Calculated properties

Crystal & Method & Result \\
\hline
coherently strained Cu film on fcc-Co(100) & r2SCAN+rVV10 & biaxial misfit strain relative to the film's own fcc (100) plane (tensile positive) -1.6 % \\
pseudomorphic osmium on copper (110) & r2SCAN+rVV10 & biaxial misfit strain relative to fcc (110) at equal atomic volume (tensile positive) -6.7 % \\
coherent epitaxial Cu layer on the clean TiN(111) surface with Ti as the outermost substrate layer & r2SCAN+rVV10 & biaxial misfit strain relative to the film's own fcc (111) plane (tensile positive) 18.6 % \\
pseudomorphic niobium on silver (110) & r2SCAN+rVV10 & biaxial misfit strain relative to fcc (110) at equal atomic volume (tensile positive) -1.8 % \\
pseudomorphic silver on hafnium (0001) & r2SCAN+rVV10 & biaxial misfit strain relative to the film's own fcc (111) plane (tensile positive) 10.5 % \\
pseudomorphic osmium on magnesium (0001) & r2SCAN+rVV10 & biaxial misfit strain relative to the film's own hcp (0001) plane (tensile positive) 16.3 % \\
pseudomorphic palladium on platinum (110) & r2SCAN+rVV10 & biaxial misfit strain relative to the film's own fcc (110) plane (tensile positive) 0.9 % \\
coherent epitaxial Os layer on the clean TiN(111) surface with Ti as the outermost substrate layer & r2SCAN+rVV10 & biaxial misfit strain relative to the film's own hcp (0001) plane (tensile positive) 9.4 % \\
Ir grown pseudomorphically on monolayer MoS$_{2}$ & r2SCAN+rVV10 & biaxial misfit strain relative to the film's own fcc (111) plane (tensile positive) 17.0 % \\
pseudomorphic tantalum on iridium (100) & r2SCAN+rVV10 & ε$_{∥}$ vs. own bcc (100) (+ tensile, − compressive) -17.7 %; biaxial misfit strain relative to fcc (100) at equal atomic volume (tensile positive) -7.6 % \\
Al grown pseudomorphically on monolayer WS$_{2}$ & r2SCAN+rVV10 & biaxial misfit strain relative to the film's own fcc (111) plane (tensile positive) 12.4 % \\
pseudomorphic iridium on palladium (100) & r2SCAN+rVV10 & biaxial misfit strain relative to the film's own fcc (100) plane (tensile positive) 1.5 % \\
pseudomorphic ruthenium on silver (110) & r2SCAN+rVV10 & biaxial misfit strain relative to fcc (110) at equal atomic volume (tensile positive) 8.2 % \\
pseudomorphic iridium on aluminum (100) & r2SCAN+rVV10 & biaxial misfit strain relative to the film's own fcc (100) plane (tensile positive) 4.1 % \\
Au grown pseudomorphically on monolayer MoS$_{2}$ & r2SCAN+rVV10 & biaxial misfit strain relative to the film's own fcc (111) plane (tensile positive) 9.4 % \\
pseudomorphic ruthenium on iridium (111) & r2SCAN+rVV10 & biaxial misfit strain relative to the film's own hcp (0001) plane (tensile positive) 0.5 % \\